First-principles data

## Sn2HgBi2(1 0 0) surface [P-1], thickness t = 13.2 Å
DFT (PBEsol) results
surface formation energy: 0.5 J m⁻²

## Pd4Ag5(0 0 1) surface [I4/mmm], thickness t = 7.9 Å
DFT (r2SCAN) results
surface formation energy: 1.4 J m⁻²

## CuZn8(1 1 0) surface [I4/mmm], thickness t = 11.4 Å
DFT (r2SCAN) results
surface formation energy: 1.1 J m⁻²

## TaSn2 [Fddd], (010) surface, 7.3 Å film
DFT-LDA results
remark: doubtful: it includes the strain energy of another functional's geometry
surface formation energy: 1.6 J m⁻²

## CsBrF6 [R-3m], (11-20) surface, 8.6 Å film
PBEsol+D3 results
remark: doubtful: it includes the strain energy of another functional's geometry
surface formation energy: 0.2 J m⁻²

## CoNiAs(0 1 0) surface [Pnma], thickness t = 5.2 Å
DFT (PBEsol) results
surface formation energy: 1.8 J m⁻²

## RuPtNi2Al2 [P4mm], (110) surface, 9.9 Å film
r²SCAN+rVV10 results
surface formation energy: 2.3 J m⁻²

## SrAg2SeTe(11-20) surface [P3m1], thickness t = 6.8 Å
DFT (r2SCAN) results
surface formation energy: 0.4 J m⁻²

## NbRu3Ge2 [P4/mmm], (110) surface, 10.6 Å film
r²SCAN+D3(BJ)+SOC results
surface formation energy: 2.0 J m⁻²

## Y5RhAu4(1 0 1) surface [P4/mmm], thickness t = 10.3 Å
DFT (PBEsol) results
surface formation energy: 1.4 J m⁻²

## hexagonal lanthanum(III) oxide(10-11) surface [P-3m1], thickness t = 8.9 Å
rSCAN results
remark: doubtful: it includes the strain energy of another functional's geometry
surface formation energy: 1.2 J m⁻²

## CaTi2WO8(1 0 0) surface [C2/m], thickness t = 10.5 Å
LDA+U results
remark: doubtful: it includes the strain energy of another functional's geometry
surface formation energy: 0.8 J m⁻²

## Co2Hf3Ge4(0 1 0) surface [C2/m], thickness t = 6.0 Å
DFT-LDA results
remark: doubtful: it includes the strain energy of another functional's geometry
surface formation energy: 2.1 J m⁻²

## SrMg3La2(1 1 0) surface [P4/mmm], thickness t = 11.3 Å
DFT (PBEsol) results
surface formation energy: 0.8 J m⁻²

## Al2NP(11-20) surface [R3m], thickness t = 3.5 Å
DFT (PBEsol) results
surface formation energy: 0.5 J m⁻²

## Mg7In2(11-20) surface [P-31m], thickness t = 11.0 Å
PBEsol+D3(BJ) results
remark: doubtful: it includes the strain energy of another functional's geometry
surface formation energy: 1.0 J m⁻²